r²SCAN predicts that PdPt3S4 (C2/m) has an electronic DOS in a window of about ±0.2 eV centered on the Fermi energy of 0.473 states/eV per atom.
HSE predicts that SrCaMg4Si2Sn2 (Amm2) (constrained to the SrCaMg4Ga2Sn2 lattice) has an electronic DOS in a window of about ±0.2 eV centered on the Fermi energy of 0.274 states/eV per atom.